{"formula": "Be9Br2Se2Te6", "sg": "Pmm2, #25", "xc": "r2SCAN", "r2SCAN high-frequency relative permittivity": 5.79}
{"formula": "C4Ta2WZr", "sg": "Cmmm, #65", "case": "hydrogen at an interstitial site", "xc": "r2SCAN", "binding energy (BE) of one additional H atom [eV]": -1.50, "lattice volume expansion due to a single hydrogen interstitial [Å^3]": 4.4, "change in total magnetization of the cell upon insertion of one H atom [μ_B]": 0.00}
{"formula": "GaAs–AlAs alloy (45% AlAs) doped with Mg to 10^18.6 cm⁻³, grown at 700 °C, anion share 1 and a hydrogen partial pressure of 10^−1 bar, with a post-growth anneal at 450 °C", "xc": "VASP (PBEsol with hybrid band edges)", "log10 hole carrier concentration (cm-3)": 18.31, "log₁₀ of the solute saturation concentration in cm⁻³": 18.26, "chemical-potential supersaturation [eV]": 0.119}
{"formula": "CdCl3Tl", "sg": "Cmcm, #63", "xc": "HSE06", "calculated direct band gap [eV]": 4.64}
{"formula": "MgNdSn", "sg": "Pnma, #62", "xc": "r2SCAN", "remark": "4f moments left out", "magnetic moment per atom [μB per atom]": 0.23}
{"formula": "Na2MoO4", "sg": "Cmcm", "xc": "r2SCAN", "energy gain on self-trapping of an excess electron [eV]": 1.14, "energy of the self-trapped electron level below the conduction band edge [eV]": 2.50, "E_CBM − E_level for an electron self-trapped on molybdenum [eV]": 2.50}
{"formula": "AgCdO7Sb2", "sg": "R3m, #160", "xc": "r2SCAN", "volume per atom [Å3/atom]": 12.4}
{"formula": "Cd3(OH)6·2H2O", "sg": "C2/m", "xc": "r²SCAN+rVV10", "calculated band gap [eV]": 2.71}
{"formula": "I6In2Zr", "sg": "P21/c, #14", "case": "gap: HSE06, wavelength: 589, thickness: 500", "xc": "HSE06, changed by as much as spin-orbit coupling changes PBE's", "calculated E_gap with SO coupling [eV]": 1.77}
{"formula": "PaPt6B2", "sg": "R-3m", "xc": "r2SCAN", "formation energy from the elements [eV per atom]": -0.64}
{"formula": "BiBr3", "sg": "C2/m", "xc": "HSE06", "calculated band gap [eV]": 3.49}
{"formula": "BiMg", "sg": "R-3m, #166", "xc": "r2SCAN", "volumetric mass density [g/cc]": 6.65, "energy above the lowest-energy combination of other phases [meV per atom]": 52, "cohesive energy Ec [eV per atom]": 2.21, "DOS at EF [per eV per atom]": 0.16}
{"formula": "GaAs with one Tl atom knocked off its site", "xc": "VASP (LDA)", "minimum kinetic energy an atom needs to be displaced from its lattice site [eV]": 12.0, "minimum electron kinetic energy for displacement (E_min) [keV]": 673, "Frenkel-pair formation energy EFP [eV]": 5.04, "Ω_rel (pair) [Å^3]": -3.33}
{"formula": "magnesium-doped GaAs with a dopant concentration of 10^17.3 cm⁻³, annealed at 600 °C after growth at 1000 °C, an anion share of 0.37 and a hydrogen partial pressure of 10^−4 bar", "xc": "VASP (PBEsol)", "remark": "in holes, at the solubility limit", "doping limit in cm⁻³ (log10)": 19.90}
{"formula": "BeO4U", "sg": "Cmcm, #63", "case": "compare: mixture", "xc": "RPBE", "V0 (RPBE) [Å3/atom]": 13.27, "formation energy computed using the RPBE functional [eV per atom]": -2.737}
{"formula": "C14 Al2Zr", "sg": "P63/mmc, #194", "experiment": "density 4.56 g/cm³ (C14, MgZn2 type Laves phase, calculated from X-ray cell)", "xc": "r2SCAN", "volumetric mass density [g/cc]": 4.57, "cohesive energy Ec [eV per atom]": 4.90, "DOS at EF [per eV per atom]": 0.302}
{"formula": "LaBi2O4Cl", "sg": "P4/mmm", "xc": "r²SCAN+D4", "formation energy from the elements [eV per atom]": -2.23}
{"formula": "Ba5Nb2O10", "sg": "C2, #5", "xc": "r²SCANh", "volume per atom [Å3/atom]": 16.4}
{"formula": "Al2CdSe4", "sg": "I-42m, #121", "case": "neutral cadmium-site vacancy, Cd-rich regime", "xc": "r²SCAN+rVV10", "E_form [eV]": 2.82}
{"formula": "BaBr2O6", "sg": "Fdd2, #43", "xc": "DD-r²SCANH with spin-orbit coupling", "difference between the lowest direct and fundamental band gaps (E_dir − Eg) in DD-r2SCANH [eV]": 0.16}
{"formula": "Ca6NOSn2(100) surface", "sg": "Fm-3m, #225", "xc": "r2SCAN", "specific surface energy [J m⁻²]": 0.93}
{"formula": "Ac2MgNi2", "sg": "P4/mbm", "case": "(100) surface, no spin", "xc": "r2SCAN", "specific surface energy [J m⁻²]": 0.87}
{"formula": "Ba2NbO6Y", "sg": "Fm-3m, #225", "experiment": "density 6.11 g/cm³", "xc": "r2SCAN", "volumetric mass density [g/cc]": 6.06, "energy above the lowest-energy combination of other phases [meV per atom]": -68, "cohesive energy Ec [eV per atom]": 6.56}
{"formula": "GaAs, doped with 10^20.1 cm⁻³ Zn, grown at 700 °C with anion share 0.9 and 10^−1 bar of hydrogen, annealed at 400 °C", "xc": "VASP (PBEsol)", "log10 hole carrier concentration (cm-3)": 20.10, "acceptor depth [eV]": 0.0212, "log₁₀ of the solute saturation concentration in cm⁻³": 20.65, "chemical-potential supersaturation [eV]": -0.299}